With r2SCAN+rVV10, we obtain for tricarbonyl(cycloheptatriene)molybdenum adsorbed on a full inhibitor layer of butylphosphonic acid (bound by BuPO3H2 → PC4H10O3* + ½ H2; 5.4 per nm²), less one molecule per cell, on pristine W(110) (1.48 nm² cell) (remark: not checked against measurements; the reference layer relaxed to a lower form) a molecular adsorption energy (negative if bound) of -0.86 eV.

Calculations on bis(ethylcyclopentadienyl)ruthenium adsorbed on a full inhibitor layer of diethyl disulfide (bound by Et2S2 → 2 C2H5S*; 2.8 per nm²), less one molecule per cell, on bare TiN(100) slab (1.78 nm² cell) with r2SCAN+rVV10 (remark: not checked against measurements) yield a molecular adsorption energy (negative if bound) of -0.79 eV.

With ωB97M-V//r2SCAN+rVV10, we obtain for HfCl4 adsorbed on a full inhibitor layer of 1,2,4-triazole (bound by triazole + OH* → C2H2N3* + H2O; 4.2 per nm²), less one molecule per cell, on amorphous HfO₂ surface with an OH density of 6.7 nm⁻² (1.19 nm² cell) (remark: not checked against measurements; one patch of a glass that a learned potential made; the adsorbed precursor has a lower state, perhaps behind a barrier) a molecular adsorption energy (negative if bound) of -1.52 eV.

Calculations on tris(tert-butoxy)(hydroxy)silane adsorbed on a full inhibitor layer of (dimethylamino)trimethylsilane (bound by SiMe3(NMe2) + H* → SiC3H9* + C2H7N; 0.7 per nm²) on methylated amorphous SiO₂ as a model for SiOCH, with 2.8 Si–CH₃ nm⁻² and 1.4 OH nm⁻² (1.45 nm² cell) with ωB97M-V//r2SCAN+rVV10 (remark: not checked against measurements; one patch of a glass that a learned potential made; the slab may have a lower form) yield a molecular adsorption energy (negative if bound) of -1.03 eV.

With r2SCAN+rVV10, we obtain for (2,4-dimethylpentadienyl)(ethylcyclopentadienyl)ruthenium adsorbed on a full inhibitor layer of aniline (bound by aniline → C6H6N* + ½ H2; 5.4 per nm²), less one molecule per cell, on pristine Cu(111) (1.48 nm² cell) (remark: not checked against measurements) a molecular adsorption energy (negative if bound) of -0.61 eV.

Calculations on bis(ethylcyclopentadienyl)ruthenium adsorbed on a full inhibitor layer of 1-hexene (bound by BuCHCH2 → C6H11* + ½ H2; 4.4 per nm²), less one molecule per cell, on bare Ru(0001) (1.57 nm² cell) with r2SCAN+rVV10 (remark: not checked against measurements) yield a molecular adsorption energy (negative if bound) of -1.00 eV.